{"formula": "CePtGe2", "sg": "Immm", "xc": "DFT-r2SCAN", "net moment [μB/atom]": 0.06}
{"formula": "BiRb3Se3", "sg": "P213", "case": "neutral vacant Se site", "xc": "r2SCAN+rVV10", "change of the net moment by a vacancy [μB]": 0.00}
{"formula": "In2SiSe", "sg": "I-42d", "xc": "DFT-r2SCAN", "density [g/cm³]": 4.83, "energy above competing phases [meV/atom]": 74, "cohesive energy [eV/atom]": 3.27}
{"formula": "AlInCu2Te4", "sg": "I-4", "case": "substitutional Mg impurity at the In site", "xc": "a hydrogen-like model (on r2SCAN+rVV10's band mass)", "remark": "a hydrogen-like estimate", "defect's acceptor level, above the valence-band top [eV]": 0.05, "defect's deepest level, from the nearer band edge [eV]": 0.05}
{"formula": "VTiC2", "sg": "R-3m", "case": "neutral vacant C site", "xc": "r2SCAN with the RPA's correction", "energy of a vacancy of C with the RPA's correction [eV]": 0.13}
{"formula": "In2AgLiTe4", "sg": "I-4", "xc": "HSE06+D3", "energy of formation [eV/atom]": -0.51}
{"formula": "Nb2LiO5", "sg": "Cmcm", "case": "(001) slab", "xc": "DFT-r2SCAN", "surface energy [J/m2]": 0.83}
{"formula": "Bi2SbSe3", "sg": "P-3m1", "xc": "r2SCAN+rVV10", "energy of formation [eV/atom]": -0.36}
{"formula": "V4CsS8", "sg": "C2", "xc": "DFT-r2SCAN", "largest atomic moment [μB]": 1.33, "magnetisation [T]": 0.00}
{"formula": "Al3LaGe3", "sg": "R-3", "case": "(10-11) slab", "xc": "DFT-r2SCAN", "surface energy [J/m2]": 0.75}
{"formula": "AlTa3C", "sg": "Cmcm", "case": "interstitial N atom", "xc": "revTPSS", "binding energy of one added N atom [eV]": 1.10, "volume that one added N atom takes up [Å³]": 5.9, "change of the cell's net moment with one N atom added [μB]": 0.00}
{"formula": "Pd15P2", "sg": "R-3", "xc": "DFT-r2SCAN", "density [g/cm³]": 10.82, "energy above competing phases [meV/atom]": 2, "cohesive energy [eV/atom]": 4.28, "states at Fermi level [per eV per atom]": 0.35}
{"formula": "Ta2CSe2", "sg": "P3m1", "case": "(10-12) surface", "xc": "vdW-DF-cx", "surface energy [J/m2]": 1.41}
{"formula": "Zr9C4O2", "sg": "C2/m", "case": "(20-1) slab", "xc": "DFT-r2SCAN", "work function [eV]": 3.99}
{"formula": "AgLaBaSe3", "sg": "Cmcm", "xc": "a fit to the RPA's screening (on r2SCAN's bands)", "inverse range of the screening [Å⁻¹]": 1.25}
{"formula": "ZnLuKSe3", "sg": "Cmcm", "xc": "r2SCAN+U ΔSCF, scaled to measurement", "estimated energy of Ce³⁺'s lowest 4f-5d absorption [eV]": 2.74}